Mg2HgZnO4 (P4mm)
functional: r2SCAN
remark: doubtful
density of states within about 0.2 eV of the Fermi level: 0.024 states/eV per atom

ZrTi2N3 (P-3m1), +3% equibiaxial strain in (0001)
functional: RPBE
density of states within about 0.2 eV of the Fermi level: 0.384 states/eV per atom

NbWC (P3m1), -1% uniaxial deformation along [11-20]
functional: PBE
density of states within about 0.2 eV of the Fermi level: 0.362 states/eV per atom
mean Fermi velocity: 6.341 10⁵ m/s

V2HfSi (Fm-3m), +3% uniaxial deformation along [001]
functional: PBEsol
remark: doubtful
density of states within about 0.2 eV of the Fermi level: 0.966 states/eV per atom
mean Fermi velocity: 1.939 10⁵ m/s
energy relative to the unstrained cell: 1.644 meV/atom
uniaxial stress, positive in tension: 1.250 GPa

ZrTiN2 (P4/mmm)
functional: PBEsol
density of states within about 0.2 eV of the Fermi level: 0.410 states/eV per atom
mean Fermi velocity: 7.364 10⁵ m/s

NbPtSe2Te2 (P2/m), 2 GPa
functional: LDA
density of states within about 0.2 eV of the Fermi level: 0.734 states/eV per atom

NiCuAl2 (P4mm), constrained to the PtCuAl2 lattice
functional: LDA
density of states within about 0.2 eV of the Fermi level: 0.457 states/eV per atom
mean Fermi velocity: 6.553 10⁵ m/s

WReS2Se2 (P-6m2), +1.6% equibiaxial strain in (11-20)
functional: r²SCAN+rVV10
density of states within about 0.2 eV of the Fermi level: 0.398 states/eV per atom

Mg2AuAg (Fm-3m), -3% biaxial strain in the (111) plane
functional: r²SCAN+rVV10
density of states within about 0.2 eV of the Fermi level: 0.243 states/eV per atom
mean Fermi velocity: 13.42 10⁵ m/s

Ni5Ge3 (Cmmm)
functional: PBEsol
density of states within about 0.2 eV of the Fermi level: 0.526 states/eV per atom

Ag2CoMnO4 (I-4m2)
functional: PBEsol
density of states within about 0.2 eV of the Fermi level: 0.723 states/eV per atom
spin polarisation near the Fermi level: -38.31 %
largest spin moment on one atom: 3.623 μB

Ti4AlCN4 (R3m)
functional: PW91
density of states within about 0.2 eV of the Fermi level: 0.323 states/eV per atom

PtCoOSe (R3m), -3.6% (10-10) biaxial strain, out-of-plane dimension fixed
functional: PBE
density of states within about 0.2 eV of the Fermi level: 0.396 states/eV per atom
mean Fermi velocity: 3.489 10⁵ m/s
mean in-plane stress, positive in tension: -18.59 GPa

Ga2AlN2As (P3m1)
functional: r2SCAN
density of states within about 0.2 eV of the Fermi level: 0.121 states/eV per atom

Sn5GeC4 (Imm2)
functional: PBE+D3
remark: doubtful
density of states within about 0.2 eV of the Fermi level: 0.083 states/eV per atom

HfWN2 (P3m1)
functional: PBEsol
density of states within about 0.2 eV of the Fermi level: 0.265 states/eV per atom
mean Fermi velocity: 2.315 10⁵ m/s

bct Sn (I4/mmm), +2.4% biaxial strain in the (110) plane
functional: LAK
density of states within about 0.2 eV of the Fermi level: 0.534 states/eV per atom
mean Fermi velocity: 15.13 10⁵ m/s
mean in-plane stress, positive in tension: 0.562 GPa

TiMoS4 (P-6m2), constrained to the MoWS4 lattice
functional: LDA
remark: doubtful
density of states within about 0.2 eV of the Fermi level: 0.178 states/eV per atom

Hg3PAs (P-6m2)
functional: PW91
density of states within about 0.2 eV of the Fermi level: 0.292 states/eV per atom

A15 Ti3Au, -0.8% equibiaxial strain in (001)
functional: LDA
density of states within about 0.2 eV of the Fermi level: 0.995 states/eV per atom

hexagonal BaVSe3 (P63/mmc), +2% biaxial strain in the (0001) plane, other dimensions held
functional: PBE
density of states within about 0.2 eV of the Fermi level: 0.794 states/eV per atom
spin polarisation near the Fermi level: 73.96 %
energy relative to the unstrained cell: 5.301 meV/atom
mean in-plane stress, positive in tension: 1.672 GPa

cobalt aluminide (CoAl) (P3m1)
functional: LDA
density of states within about 0.2 eV of the Fermi level: 0.887 states/eV per atom
mean Fermi velocity: 2.435 10⁵ m/s
spin polarisation near the Fermi level: -38.06 %
largest spin moment on one atom: 1.137 μB

CaPb2PSb (P3m1), constrained to the CaCd2PSb lattice
functional: PBEsol
density of states within about 0.2 eV of the Fermi level: 0.339 states/eV per atom
elastic constant C11: 71.81 GPa
elastic constant C12: 66.11 GPa
elastic constant C13: 93.86 GPa
elastic constant C33: 57.00 GPa
elastic constant C44: 16.18 GPa

dinickel germanide (Ni2Ge) (P63/mmc), +2% equibiaxial strain in (0001)
functional: r2SCAN
density of states within about 0.2 eV of the Fermi level: 0.614 states/eV per atom

TaMoNbWN4 (Pmm2), shear strain of +1.5% between the [100] and [010] directions
functional: r2SCAN
density of states within about 0.2 eV of the Fermi level: 0.383 states/eV per atom
energy relative to the unstrained cell: 1.273 meV/atom
shear stress: 2.615 GPa

PtNiS2 (Pmmm)
functional: PBE
density of states within about 0.2 eV of the Fermi level: 0.157 states/eV per atom

NbMoS4 (P-6m2)
functional: PBE+D3(BJ)
density of states within about 0.2 eV of the Fermi level: 0.429 states/eV per atom

corundum-type Ti2O3 (R-3c), +2% biaxial strain in the (0001) plane
functional: PBEsol
remark: doubtful
density of states within about 0.2 eV of the Fermi level: 0.348 states/eV per atom

B2 VRu (Pm-3m)
functional: PBE
density of states within about 0.2 eV of the Fermi level: 1.632 states/eV per atom
mean Fermi velocity: 2.982 10⁵ m/s

TiHf (P4/mmm)
functional: PBEsol
density of states within about 0.2 eV of the Fermi level: 1.642 states/eV per atom
mean Fermi velocity: 3.752 10⁵ m/s
energy relative to the Pmm2 structure: 83.34 meV/atom

V3PdCu3Mg (P4mm), -1.2% biaxial strain in the (001) plane
functional: PBE
remark: doubtful: the average over energy may be far from the value at the Fermi level itself, and can even change the other way
density of states within about 0.2 eV of the Fermi level: 0.611 states/eV per atom

TaSSe, sheet
functional: r2SCAN
density of states within about 0.2 eV of the Fermi level: 0.561 states/eV per atom